DFT results

Q: What does r2SCAN+rVV10 give for MgSn3Se4 [R-3m]?
A: The mean phonon frequency ⟨ω⟩ for Mg atoms is 173 1/cm, the mean phonon frequency ⟨ω⟩ for Sn atoms is 77 1/cm and the mean phonon frequency ⟨ω⟩ for Se atoms is 106 1/cm.

Task: estimate the r2SCAN meta-GGA result for CsAgF3 [I4/mcm].
Answer: root-mean-square displacement of Cs along one axis at 0 K 0.045 Å, root-mean-square displacement of Ag along one axis at 0 K 0.039 Å and root-mean-square displacement of F along one axis at 0 K 0.072 Å

Q: What does r2SCAN meta-GGA give for CaCN2 [R-3m]?
A: The optical dielectric constant is 3.20, the vibrational part of the static dielectric constant is 4.32, the refractive index n is 1.79, the double refraction is 0.463, the electronic zero-frequency reflectivity R(0) is 0.080 and the electronic part of the polarisability (α_el) is 5.85 Å³ per formula unit.

Q: What does HSE06 with spin–orbit coupling give for electrons in calcium bismuth oxide (Ca2Bi2O5) [P21/c]?
A: The thermopower at 300 K for a doping level of 1e+18 cm⁻³ is -574 μV K⁻¹, the thermopower at 300 K for a doping level of 1e+19 cm⁻³ is -376 μV K⁻¹, the thermopower at 300 K for a doping level of 1e+20 cm⁻³ is -187 μV K⁻¹ and the thermopower at 300 K for a doping level of 1e+21 cm⁻³ is -36 μV K⁻¹.

Q: What does r2SCAN meta-GGA give for yttrium iridium oxide (Y3IrO6) [R-3] (evaluated at temperature T = 300 K)?
A: The phonon frequency below which 50% of the heat is carried is 55 1/cm and the phonon frequency below which 90% of the heat is carried is 141 1/cm.

Q: What does r2SCAN+U give for barium iron fluoride (BaFeF5) [P21/c] (evaluated at temperature T = 300 K)?
A: The phonon frequency at 50% of cumulative κ_lat (grain size 100 nm) is 41 1/cm and the phonon frequency at 90% of cumulative κ_lat (grain size 100 nm) is 100 1/cm.

Q: What does r2SCAN meta-GGA give for palladium indium oxide (Pd2In2O7) [Fd-3m]?
A: The low-frequency dielectric constant is 15.4.

Task: estimate the PBEsol with spin–orbit coupling result for platinum silicide (Pt4Si) [P4/nmm].
Answer: plasma energy ħω_p along a 5.2 eV and ω_p (E ∥ c) 3.5 eV